Simulation summary

Task: estimate the PET-MAD-S 1.6 (machine-learned potential) result for Pt₄SiGe₃ (Pm) (ε_biax = +1% in the (001) plane).
Answer: energy relative to the unstrained cell 1.997 meV/atom and mean in-plane stress, positive in tension 1.952 GPa

Q: What does GFN1-xTB (tight binding) give for Ga2AlPAs2 (Cm) (-1% biaxial strain in the (001) plane)?
A: The energy relative to the unstrained cell is 1.539 meV/atom and the mean in-plane stress, positive in tension is -1.111 GPa.

Task: estimate the MACE-MPA-0 (machine-learned potential) result for Fe3Co4Ni5 (P2/m) (+4.5% shear strain between [001] and [010]).
Answer: energy relative to the unstrained cell 9.402 meV/atom and shear stress 5.977 GPa

Q: What does PET-OMat-S (machine-learned potential) give for Pt3Ni3Al2 (Pmmm) (+2.4% biaxial strain in the (001) plane)?
A: The energy relative to the unstrained cell is 10.30 meV/atom and the mean in-plane stress, positive in tension is 4.817 GPa.

Task: estimate the PET-OMat-S (machine-learned potential) result for HfO2 (P42/nmc) (+1% uniaxial strain along [001]).
Answer: energy relative to the unstrained cell 0.915 meV/atom and uniaxial stress, positive in tension 2.531 GPa

Task: estimate the LDA result for rock-salt ZnO (Fm-3m) (+4.5% biaxial strain in the (001) plane).
Answer: energy relative to the unstrained cell 30.43 meV/atom and mean in-plane stress, positive in tension 10.36 GPa

Task: estimate the PET-OMAD-S (machine-learned potential) result for CuZn2ScSe4 (I-42m) (-1% biaxial strain in the (001) plane).
Answer: energy relative to the unstrained cell 0.747 meV/atom and mean in-plane stress, positive in tension -0.518 GPa

Q: What does CHGNet 0.3.0+D3(BJ) (machine-learned potential) give for BaSrTi2O6 (P4/mmm) (+3% biaxial strain in the (001) plane, other dimensions held)?
A: The energy relative to the unstrained cell is 25.26 meV/atom and the mean in-plane stress, positive in tension is 10.07 GPa.

Task: estimate the LDA result for YPtBi (F-43m) (-4.5% biaxial strain in the (111) plane, other dimensions held).
Answer: energy relative to the unstrained cell 87.90 meV/atom and mean in-plane stress, positive in tension -14.53 GPa

Task: estimate the EAM (force field) result for TaWCo₆ (P6̄m2) (under biaxial strain of +1.5% in the (112̄0) plane, other dimensions fixed).
Answer: energy relative to the unstrained cell 6.631 meV/atom and mean in-plane stress, positive in tension 5.624 GPa

Task: estimate the PW91 result for InGaSb₂ (P3m1) (ε_biax = -1% in the (0001) plane).
Answer: energy relative to the unstrained cell 2.322 meV/atom and mean in-plane stress, positive in tension -0.944 GPa

Q: What does SevenNet-0 (machine-learned potential) give for cinnabar mercuric telluride (ε_biax = +0.5% in the (0001) plane)?
A: The energy relative to the unstrained cell is 0.121 meV/atom and the mean in-plane stress, positive in tension is 0.125 GPa.